First-principles data

Compound, Symmetry, Case, Theory, Remark, Net spin moment of the cell [μB], Largest spin moment on one atom [μB]
Mg2Zn6S7Se, Cm, "neutral Mg vacancy (site 1 of 2), 32-atom cell", r2SCAN+rVV10, "doubtful: the moment doesn't fit the electron count, so bands are partly filled on this k-mesh", 1.866, 0.379